formula & symmetry & theory & result \\
\hline
Be1 Cs1 H4 K1 & #63 & r²SCAN & E_above_hull 46 meV per atom; cohesive energy per atom 2.43 eV/atom; density 2.36 g/cm³ \\
Pu2Si2O7 & C2/m & r²SCAN & E_above_hull 29 meV per atom; cohesive energy per atom 6.51 eV/atom; density 7.03 g/cm³; energy of formation including the spin-orbit interaction -3.245 eV/atom \\
Ag2 O6 Te1 Ti1 & #146 & r²SCAN & energy separation between the two highest valence bands 0.00 eV \\
Cu2 La1 Zr1 & #123 & r²SCAN & formation energy from the elements -0.1 eV/atom \\
TlGaTeO6 & P-31c & r2SCAN shifted to the HSE06 gap & theoretical onset–gap separation (E_onset − E_gap) 0.27 eV; photon energy hν at the 10 per micron onset of direct absorption 4.11 eV; linear absorption coefficient (direct transitions, 589 nm) 0.00 per μm; ideal solar cell efficiency η (thickness L = 0.5 μm, direct absorption) 12.4 % \\
Ca1 Hf1 O3 & #167 & r²SCAN & m_e* 0.72 m₀ \\
As2 Mn1 O8 Zr1 & #119 & r2SCAN+U & bulk/shear modulus ratio 2.35; P-wave velocity V_P 7.11 km s⁻¹; transverse speed of sound 3.70 km s⁻¹; mean sound velocity v_m 4.14 km s⁻¹; T_Debye 542 K; κ_min 1.6 W m⁻¹ K⁻¹ \\
Co5Ni3Al18 & Cm & r²SCAN & Co 3d partial density of states at the Fermi level per eV per Co atom 0.35; Ni 3d partial density of states at the Fermi level per eV per Ni atom 0.16; Al 3p partial density of states at the Fermi level per eV per Al atom 0.11 \\